{"compound": "CH3CHC* → CH2CHC* + H* on Si/Ti-terminated Ti5Si3(0001)", "method": "RPBE//rev-vdW-DF2", "remark": "the program warned about an electronic state; the barrier may be too low, as DFT didn't follow the whole path", "intrinsic activation energy of the surface step, from the adsorbed reactant [eV]": 0.69}
{"compound": "the reaction Cu(CF3C(O)CC(CF3)O)* → Cu* + CF3C(O)CC(CF3)O* on Al/Cu-terminated η2-CuAl(001) (axes b < c < a)", "method": "r2SCAN+rVV10//rev-vdW-DF2", "remark": "the same calculation in rev-vdW-DF2 missed its lab check; an earlier saddle may be higher", "intrinsic activation energy of the surface step, from the adsorbed reactant [eV]": 0.23}
{"compound": "the reaction IrF2* → IrF* + F* on Ir(100)", "method": "RPBE//rev-vdW-DF2", "intrinsic activation energy of the surface step, from the adsorbed reactant [eV]": 0.15}
{"compound": "reaction Hf(CH3O)(MeCp)2(NH)* → Hf(CH3O)(MeCp)2N* + H* on Hf/N-terminated HfN(100)", "method": "r2SCAN+rVV10//rev-vdW-DF2", "remark": "the same calculation in rev-vdW-DF2 missed its lab check", "intrinsic activation energy of the surface step, from the adsorbed reactant [eV]": 1.50}
{"compound": "the reaction Rh(C2H4)2(acac)* → Rh(C2H4)(acac)* + C2H4* on Rh(111) precovered with 23.5 B per nm²", "system": "1.57 nm² cell, acac: acetylacetonate", "method": "r2SCAN+rVV10//rev-vdW-DF2", "remark": "the same calculation in rev-vdW-DF2 missed its lab check on clean surfaces' barriers; an adsorbed state may be short-lived; the layer has a lower arrangement that the search missed; the surface itself rearranges; the search may have missed a lower arrangement of the layer; the slab's lower magnetic state isn't used", "intrinsic activation energy of the surface step, from the adsorbed reactant [eV]": 0.33}
{"compound": "breakdown of SiF2N(CH3)2 already adsorbed on Co/Si-terminated CoSi2(110) into N(CH3)2* and SiF2*", "method": "optB88-vdW//rev-vdW-DF2", "remark": "the same calculation in rev-vdW-DF2 missed its lab check; the saddle has no imaginary mode on a rigid slab", "intrinsic activation energy of the surface step, from the adsorbed reactant [eV]": 0.65}
{"compound": "the reaction MoO(OH)Br2* → MoOBr2* + OH* on Mo/Si-terminated tetragonal MoSi2(110)", "method": "RPBE//rev-vdW-DF2", "intrinsic activation energy of the surface step, from the adsorbed reactant [eV]": 0.84}
{"compound": "Cl loss from WCl6* to form WCl5* and Cl* on the Si-terminated (112) facet of tetragonal-phase WSi2 already carrying 14.5 Si adatoms per nm²", "system": "surface cell area 1.24 nm²", "method": "r2SCAN+rVV10//rev-vdW-DF2", "remark": "the same calculation in rev-vdW-DF2 missed its lab check on clean surfaces' barriers; the layer rearranges into a lower form than its reference; an adsorbed state may be short-lived; the search may have missed a lower arrangement of the layer", "intrinsic activation energy of the surface step, from the adsorbed reactant [eV]": 0.03}
{"compound": "detachment of the CCHCHCHCHCH ring from W(cyclo[CCHCHCHCHCH])* on W(110), with both the ring and W remaining adsorbed", "method": "r2SCAN+rVV10//rev-vdW-DF2", "remark": "the same calculation in rev-vdW-DF2 missed its lab check; an adsorbate's ring lies on the surface, and has nearly left its metal", "intrinsic activation energy of the surface step, from the adsorbed reactant [eV]": 0.92}
{"compound": "reaction Ni(Me-amd)2* → Ni(CH3NC(CH3)NCH2)(Me-amd)* + H* on Ni/Si-terminated NiSi(111) precovered with 2.6 H per nm²", "system": "1.54 nm² cell, Me-amd: N,N'-dimethylacetamidinate", "method": "RPBE//rev-vdW-DF2", "intrinsic activation energy of the surface step, from the adsorbed reactant [eV]": 1.12, "E_a,app (from the gas-phase reactant) [eV]": -0.79, "ΔE_TS relative to the clean surface (gas-phase reference for both) [eV]": 0.17}
{"compound": "reaction Ti(N(CH3)2)2Cl2* → Ti(CH3NCH2)(N(CH3)2)Cl2* + H* on Al-terminated γ-TiAl(110) precovered with 3.7 CH3CH(CH2)CH3 per nm²", "system": "surface cell area 1.37 nm²", "method": "RPBE//rev-vdW-DF2", "remark": "the surface itself rearranges; the barrier may be too high, as the path starts above the reactants' lowest state; the layer rearranges into a higher form than its reference, and a lower one may exist; may include a further rebuilding of the surface; the reactant is unbound in this method, so this means little", "intrinsic activation energy of the surface step, from the adsorbed reactant [eV]": 3.34}
{"compound": "SiH2I2* dissociating to SiH2I* and I* on δ-Ni2Si(100) (b < a < c), Ni-terminated and precovered with 22.9 Ni/nm²", "system": "surface cell area 1.05 nm²", "method": "r2SCAN+rVV10//rev-vdW-DF2", "remark": "the same calculation in rev-vdW-DF2 missed its lab check on clean surfaces' barriers; may include the slab's own magnetism; it may split as it lands; the saddle is mainly another motion than the bond's breaking; further bonds break past the saddle", "intrinsic activation energy of the surface step, from the adsorbed reactant [eV]": 0.11}
{"compound": "reaction Si3H8* → SiH3SiH2* + SiH3* on Co/Si-terminated CoSi(100) precovered with 3.2 Me-amd per nm²", "system": "1.56 nm² cell, Me-amd: N,N'-dimethylacetamidinate", "method": "RPBE//rev-vdW-DF2", "remark": "it may split as it lands; the layer has a lower arrangement that the search missed; the barrier may be far too high, as the path may not begin at the reactant's lowest pose; the barrier may be too low, as DFT didn't follow the whole path; the reactant is unbound in this method, so this means little", "intrinsic activation energy of the surface step, from the adsorbed reactant [eV]": 3.33}
{"compound": "AlH(CH2CHCH2)* → AlH* + CH2CHCH2* on Al-terminated Ni2Al3(10-11)", "method": "optB88-vdW//rev-vdW-DF2", "remark": "the same calculation in rev-vdW-DF2 missed its lab check; the saddle has no imaginary mode on a rigid slab; the barrier may be too low, as DFT didn't follow the whole path; the barrier may be far too high, as the path may not begin at the reactant's lowest pose", "intrinsic activation energy of the surface step, from the adsorbed reactant [eV]": 0.68}
{"compound": "CO2(ads) → CO(ads) + O(ads) on Al-terminated RuAl(100) at a CO precoverage of 11.2 nm⁻²", "system": "surface cell area 1.07 nm²", "method": "RPBE//rev-vdW-DF2", "remark": "an adsorbed state may be short-lived; the layer rearranges into a higher form than its reference, and a lower one may exist", "intrinsic activation energy of the surface step, from the adsorbed reactant [eV]": 2.30}
{"compound": "AlHCl* dissociating to AlCl* + H* on Al/Cu-terminated θ-CuAl2(101)", "method": "rev-vdW-DF2", "remark": "this method missed its lab check", "intrinsic activation energy of the surface step, from the adsorbed reactant [eV]": 0.33}
{"compound": "reaction Pt(CH3)(Cp)* → Pt(Cp)* + CH3* on Pt(111)", "method": "rev-vdW-DF2", "remark": "this method missed its lab check; an adsorbate's ring lies on the surface, and has nearly left its metal", "intrinsic activation energy of the surface step, from the adsorbed reactant [eV]": 0.59}
{"compound": "NiCl2* → NiCl* + Cl* on Al/Ni-terminated NiAl(110) with 7.5 preadsorbed CH3 per nm²", "system": "surface cell area 0.94 nm²", "method": "RPBE//rev-vdW-DF2", "remark": "the layer rearranges into a higher form than its reference, and a lower one may exist; the layer has a lower arrangement that the search missed; the saddle has no imaginary mode on a rigid slab; the barrier may be too low, as DFT didn't follow the whole path", "intrinsic activation energy of the surface step, from the adsorbed reactant [eV]": 0.38}
{"compound": "the reaction Al(C2H5)3* → Al(C2H5)2* + C2H5* on Al/Sc-terminated Al3Sc(111) precovered with 2.5 (MeCp) per nm²", "system": "2.03 nm² cell", "method": "rev-vdW-DF2", "remark": "this method missed its lab check on clean surfaces' barriers; the surface itself rearranges; the layer rearranges into a higher form than its reference, and a lower one may exist; may include a further rebuilding of the surface", "intrinsic activation energy of the surface step, from the adsorbed reactant [eV]": 1.07}
{"compound": "dissociation of adsorbed Si2H6 into 2 adsorbed SiH3 on Mo(110) at a Br precoverage of 3.6 nm⁻²", "system": "surface cell area 1.12 nm²", "method": "r2SCAN+rVV10//rev-vdW-DF2", "remark": "the same calculation in rev-vdW-DF2 missed its lab check on clean surfaces' barriers; an adsorbate has partly split; it may split as it lands; the barrier may be far too high, as the path may not begin at the reactant's lowest pose; only an estimate, as no saddle converged", "intrinsic activation energy of the surface step, from the adsorbed reactant [eV]": 0.48}
{"compound": "the reaction TiCl4* → TiCl3* + Cl* on Al-terminated Al3Ti(110) precovered with 3.6 CH3CH(CH2)CH3 per nm²", "system": "1.4 nm² cell", "method": "r2SCAN+rVV10//rev-vdW-DF2", "remark": "the same calculation in rev-vdW-DF2 missed its lab check on clean surfaces' barriers; the layer rearranges into a higher form than its reference, and a lower one may exist; getting through the layer probably has a higher barrier", "intrinsic activation energy of the surface step, from the adsorbed reactant [eV]": 0.70, "E_a,app (from the gas-phase reactant) [eV]": 0.11}
{"compound": "dissociation step *RuCl2(CO)3 → *RuCl2(CO)2 + *CO on Si/Ru(0001) with 11.8 Si atoms per nm² already on the surface", "system": "surface cell area 1.02 nm²", "method": "RPBE//rev-vdW-DF2", "remark": "the surface itself rearranges; an adsorbed state may be short-lived; it may split as it lands; the layer has a lower arrangement that the search missed; the barrier may be too high, as the path starts above the reactants' lowest state; the layer rearranges into a lower form than its reference", "intrinsic activation energy of the surface step, from the adsorbed reactant [eV]": 1.12}
{"compound": "reaction SiH3N(CH3)2* → N(CH3)2* + SiH3* on Si-terminated Mo3Si(110) precovered with 3.7 N(CH3)2 per nm²", "system": "surface cell area 1.35 nm²", "method": "RPBE//rev-vdW-DF2", "remark": "the layer rearranges into a higher form than its reference, and a lower one may exist; the search may have missed a lower arrangement of the layer", "intrinsic activation energy of the surface step, from the adsorbed reactant [eV]": 1.92, "ΔE_TS relative to the clean surface (gas-phase reference for both) [eV]": 1.24}
{"compound": "splitting of surface-bound Si3H8 into adsorbed SiH3SiHSiH3 and one hydrogen adatom on the silicon-terminated (10-12) face of NbSi2 precovered with 16.3 fluorine atoms per square nanometer", "system": "surface cell area 1.53 nm²", "method": "r2SCAN+rVV10//rev-vdW-DF2", "remark": "the same calculation in rev-vdW-DF2 missed its lab check on clean surfaces' barriers; the surface itself rearranges; the layer rearranges into a lower form than its reference; it may split as it lands; the layer has a lower arrangement that the search missed; counts from the reactant's rearranged layer; may include a further rebuilding of the surface", "intrinsic activation energy of the surface step, from the adsorbed reactant [eV]": 0.97}